Crystal & Space group & Theory & Density [g/cm³] & Energy above competing phases [meV/atom] & Cohesive energy [eV/atom] \\
\hline
rhombohedral AlGaSb$_{2}$ & R3m & r²SCAN+rVV10 & 4.90 & 3 & 3.31 \\